Simulation summary

formula; functional; minimum adsorbate–surface C–Co distance [Å]; minimum adsorbate–surface C–Si distance [Å]; maximum C-N bond length within the adsorbate [Å]; carbon–hydrogen bond length in the adsorbate [Å]
CHNC/CoSi2(110) with mixed Co/Si termination; rev-vdW-DF2; 1.82; 1.90; 1.38; 1.10